Simulation summary

At the harmonic transition-state theory on optB88-vdW//rev-vdW-DF2 level, *NH3 → *NH2 + *H on NH*-precovered Ru(0001), 5.9 NH* nm⁻² (1.02 nm² of surface per periodic cell) (remark: the same calculation in rev-vdW-DF2 missed its lab check on clean surfaces' barriers; any barrier to entering the layer is left out) shows a log10(reaction probability per collision from the gas) at 300 °C, site blocking by the layer ignored of -4.1.

At the harmonic transition-state theory on optB88-vdW//rev-vdW-DF2 level, CO2(a) → CO(a) + O(a) on the Mo(110) surface with a preadsorbed oxygen density of 10.7 atoms/nm² (1.12 nm² of surface per periodic cell) (remark: the same calculation in rev-vdW-DF2 missed its lab check on clean surfaces' barriers; the layer has a lower arrangement that the search missed; any barrier to entering the layer is left out) shows a log10(reaction probability per collision from the gas) at 300 °C, site blocking by the layer ignored of -1.0.

According to harmonic transition-state theory on rev-vdW-DF2, the reaction HCOOH* → COOH* + H* on Rh(111) precovered with 6.0 CO per nm² (1.01 nm² cell) (remark: this method missed its lab check on clean surfaces' barriers; any barrier to entering the layer is left out) has a log10(reaction probability per collision from the gas) at 300 °C, site blocking by the layer ignored of -0.4.

According to harmonic transition-state theory on optB88-vdW//rev-vdW-DF2, C2H2* → 2 CH* on C-precovered Ir(111) (3.9 C/nm²) (1.03 nm² of surface per periodic cell) (remark: the same calculation in rev-vdW-DF2 missed its lab check on clean surfaces' barriers; the search may have missed a lower arrangement of the layer; the barrier may be far too high, as the top wasn't joined to the reactant; any barrier to entering the layer is left out; no saddle, as the path falls straight to the products) has a log10(reaction probability per collision from the gas) at 300 °C, site blocking by the layer ignored of 0.0.

At the harmonic transition-state theory on rev-vdW-DF2 level, the reaction Cu(dmap)2* → Cu(dmap)* + dmap* on Al-terminated θ-CuAl2(001) precovered with 3.8 CH3 per nm² (1.83 nm² cell, dmap: 1-dimethylamino-2-propoxide) (remark: this method missed its lab check on clean surfaces' barriers; the saddle has no imaginary mode on a rigid slab; the surface itself rearranges; the layer rearranges into a higher form than its reference, and a lower one may exist; the search may have missed a lower arrangement of the layer; may be too fast, as any rise to the separated fragments isn't counted) shows a log10(reaction probability per collision from the gas) at 300 °C, site blocking by the layer ignored of 0.0.

At the harmonic transition-state theory on rev-vdW-DF2 level, the reaction SiCl4* → SiCl3* + Cl* on Si-terminated tetragonal MoSi2(112) precovered with 12.1 O per nm² (1.24 nm² cell) (remark: this method missed its lab check on clean surfaces' barriers; the layer has a lower arrangement that the search missed; the surface itself rearranges; may include a further rebuilding of the surface) shows a log10(reaction probability per collision from the gas) at 300 °C, site blocking by the layer ignored of -10.5.